DFT results

[DFT (r2SCAN)] La2Mo2O7 (Pnnm), (100) surface, ending in La over O and, on the other side, ending in O over O: mean surface energy γ = 1.91 J/m2, average isotropic surface stress (positive = tensile) = 0.0 N/m
[DFT (r2SCAN)] Fe2NiSi (F-43m), (111) surface, ending in half a plane of Ni over Fe and, on the other side, ending in half a plane of Ni over Si: mean surface energy γ = 2.51 J/m2, average isotropic surface stress (positive = tensile) = 2.5 N/m
[DFT (r2SCAN)] Cu₂GaBS₄ (I-4), (102) slab, S-terminated, with Cu₂GaBS₂ beneath: mean surface energy γ = 0.53 J/m2, energy of occupied surface states above the valence band maximum = 0.27 eV, unoccupied surface-state position below the conduction band edge = 0.85 eV, average isotropic surface stress (positive = tensile) = 0.2 N/m
[DFT (r2SCAN)] UPtGa5 (P4/mmm), (100) surface, ending in 3 Ga over UPtGa2 and, on the other side, ending in UPtGa2 over 3 Ga: mean surface energy γ = 1.17 J/m2, average isotropic surface stress (positive = tensile) = 1.5 N/m